Computed values

According to DFT (PBE), L12 CuAu<sub>3</sub> (remark: doubtful) has a density of states within about 0.2 eV of the Fermi level of 0.267 states/eV per atom. At the DFT (PBEsol) level, hexagonal AgCuAl<sub>2</sub> (P-6m2, hexagonal) (+1% (10-10) biaxial strain) shows a density of states within about 0.2 eV of the Fermi level of 0.251 states/eV per atom, an energy relative to the unstrained cell of 2.026 meV/atom and a mean in-plane stress, positive in tension of 2.045 GPa. According to rSCAN, trigonal TiTaN<sub>2</sub> (P3m1, trigonal) (+0.8% (0001) biaxial strain) has a density of states within about 0.2 eV of the Fermi level of 0.666 states/eV per atom and a mean Fermi velocity of 2.861 10⁵ m/s. At the DFT (r2SCAN) level, FePdSi4 (R-3m) shows a density of states within about 0.2 eV of the Fermi level of 0.300 states/eV per atom.